{"formula": "tetragonal Mg2ZnCdIn2", "sg": "P-4m2", "xc": "r2SCAN+D4", "remark": "doubtful: the cell and its end members may not have kept one structure", "energy of mixing from MgZnIn and MgCdIn in the F-43m structure [meV/atom]": -2.050}